{"compound": "zinc metasilicate ilmenite", "system": "point defect B_{Si}, 1 out of 8", "method": "vdW-DF-cx", "total spin moment per cell [Bohr magnetons]": 1, "largest on-site spin moment [Bohr magnetons]": 0.208}
{"compound": "TaP (tantalum phosphide)", "space_group": "I41md", "system": "point defect N_{P}, 1 out of 18", "method": "r2SCAN+rVV10", "calculated gap between the highest occupied and lowest unoccupied levels [eV]": 0.000}
{"compound": "Cl2PtTe", "system": "neutral point defect Te_{Pt} in a sheet, cell size N_atoms = 32", "method": "HSE06", "ionisation energy [eV]": 7.07}
{"compound": "Ga3Al2SbN3As3", "space_group": "P31m", "system": "(10-10) surface, 10.3 Å film", "method": "HSEsol", "calculated minimum direct band gap [eV]": 1.152}
{"compound": "RbLiMoO4 (rubidium lithium molybdate)", "space_group": "P63", "method": "PBEsol", "ΔE_f [eV/atom]": -2.18}
{"compound": "Al5Ba5In", "space_group": "P-6m2", "system": "neutral point defect H_{i}, cell size N_atoms = 33", "method": "PBEsol", "electronic density of states near the Fermi level (within about 0.4 eV) [states/eV per atom]": 0.607}
{"compound": "FeNi3", "space_group": "R-3m", "system": "(11-20) face, t_film = 3.7 Å", "method": "HSE06", "remark": "doubtful: the run may have ended in a false, metastable or unconverged electronic or spin state", "magnetic moment per atom [μB/atom]": 1.49}
{"compound": "ordered ScSe0.25S0.75", "space_group": "Cmmm", "system": "point defect Br_{S} (site 1 of 2), 1 out of 12", "method": "r2SCAN+SOC", "remark": "doubtful: it includes the strain energy of another functional's geometry", "substitution energy E_sub [eV]": 2.96}
{"compound": "Be12Nb", "space_group": "I4/mmm", "experimental value": "a = 7.376, c = 4.258 Å (ThMn12 type)", "method": "r²SCAN", "cell length a [angstrom]": 7.332, "c lattice constant [angstrom]": 4.186}
{"compound": "As2Ga2InN", "space_group": "P1", "method": "PBEsol", "mean atomic volume [Å3/atom]": 19.8}
{"compound": "BiSb2ScSe6", "system": "neutral point defect V_{Sb} (3-fold site) in a sheet, supercell size: 20 atoms, reference: pure elements", "method": "LDA", "remark": "doubtful: it includes the strain energy of another functional's geometry", "E_form [eV]": 2.74}
{"compound": "B-vanadium pentoxide", "space_group": "C2/c", "system": "point defect N_{O} (site 1 of 3), doped with 10% nitrogen", "experimental value": "undoped V2O5 (Pmmn): band gap = 2.1 eV", "method": "PBEsol", "remark": "doubtful: the cells may differ in a second way, such as a distortion that only some of them made, so their differences needn't come from the stated change", "calculated maximum gap around the Fermi energy [eV]": 0.427, "calculated gap between the highest occupied and lowest unoccupied levels [eV]": 0.000}
{"compound": "Al3As3InSb", "space_group": "Cm", "system": "(010) face, t_film = 10.4 Å", "method": "r²SCAN", "E_surf [J/m²]": 0.69}
{"compound": "HfPtRuSi2", "space_group": "I-4m2", "method": "PBEsol", "mean atomic volume [Å3/atom]": 15.2}
{"compound": "LaMg4Zn8", "space_group": "C2/m", "method": "vdW-DF", "electronic density of states near the Fermi level (within about 0.4 eV) [states/eV per atom]": 0.300}
{"compound": "Ge4Nb3Ti3", "space_group": "C2", "system": "point defect Sn_{Ge} (site 2 of 3), 1 out of 12", "method": "PET-OMAD-S (machine-learned potential)", "substitution energy E_sub [eV]": 1.46}
{"compound": "Nb2C", "space_group": "Pnma", "system": "Ge substituting for C, 1 in 8", "method": "HSE06", "substitution energy E_sub [eV]": 4.06}
{"compound": "Au3Ba2GeSn4", "space_group": "P-4m2", "system": "neutral point defect Sn_{Au} (5-fold site), supercell size: 30 atoms, reference: pure elements", "method": "PBEsol", "E_form [eV]": 0.80}
{"compound": "Au3Ag", "space_group": "I4/mmm", "system": "(100) surface, 8.1 Å film", "method": "PET-MAD-S 1.6 (machine-learned potential)", "E_surf [J/m²]": 1.04}
{"compound": "Cu2InMg", "space_group": "Fm-3m", "system": "(110) face, t_film = 4.4 Å", "method": "r2SCAN+SOC", "remark": "doubtful: it includes the strain energy of another functional's geometry", "E_surf [J/m²]": 0.89}
{"compound": "MgPb2SnSe4", "space_group": "C2/m", "method": "PET-MAD-S 1.6 (machine-learned potential)", "G_VRH [GPa]": 26.13, "VRH Young's modulus [GPa]": 66.65, "Poisson's ratio ν_H in the Hill approximation": 0.276, "longitudinal sound velocity v_l (polycrystalline) [km s⁻¹]": 3.532, "transverse wave speed c_T in a polycrystalline solid [km s⁻¹]": 1.966, "Debye temperature from elastic wave velocities [K]": 217.8}
{"compound": "Bi2NaNbO6", "space_group": "P21/c", "system": "(010) face, t_film = 12.1 Å", "method": "GAM", "CBM depth below vacuum [eV]": 2.91}
{"compound": "BaRh6Si4", "space_group": "P-6m2", "method": "PBEsol", "ΔE_f [eV/atom]": -0.85}
{"compound": "LaMgSn", "space_group": "P4/nmm", "system": "(100) face, t_film = 18.4 Å", "method": "r2SCAN+SOC", "E_surf [J/m²]": 0.96}
{"compound": "ordered PdSe0.5S1.5", "space_group": "P21", "method": "PBEsol", "mean atomic volume [Å3/atom]": 19.3}
{"compound": "CaNi3Sb2", "space_group": "C2/m", "method": "LDA", "electronic density of states near the Fermi level (within about 0.4 eV) [states/eV per atom]": 0.774}
{"compound": "RhV4", "space_group": "C2/m", "system": "(010) face, t_film = 8.3 Å", "method": "r²SCAN", "electronic density of states near the Fermi level (within about 0.2 eV) [states/eV per atom]": 1.115}
{"compound": "Ge2Ru3Sc3Si", "space_group": "P-62m", "system": "(10-10) face, t_film = 17.9 Å", "method": "HSE06", "remark": "doubtful: it includes the strain energy of another functional's geometry", "E_surf [J/m²]": 2.15}
{"compound": "ordered Hf0.5Zr0.5Ta2", "space_group": "F-43m", "system": "vanadium on the Hf site, 1 out of 4", "method": "r²SCAN", "remark": "doubtful", "substitution energy E_sub [eV]": 0.77}
{"compound": "AlB2-type zirconium diboride", "system": "point defect Na_{Zr}, doped with 25% sodium", "method": "r²SCAN", "electronic density of states near the Fermi level (within about 0.4 eV) [states/eV per atom]": 0.228}
{"compound": "Al3Au4La2Si", "space_group": "P-4m2", "system": "point defect Zn_{Au} (site 1 of 3), 1 out of 16", "method": "PBEsol", "substitution energy E_sub [eV]": 0.65}
{"compound": "BaMgF4 (barium magnesium fluoride)", "space_group": "Cmcm", "system": "(010) face, t_film = 14.4 Å", "method": "LDA", "CBM depth below vacuum [eV]": 2.06}